Calculated properties

Formula & Functional & Remark & Static dielectric constant ε⊥ of the film perpendicular to its plane \\
\hline
Pnma LaScO3(001) on Pm-3m RuAl(110) & r2SCAN+rVV10 & it rests on a soft mode; this method missed its lab check & 30.1 \\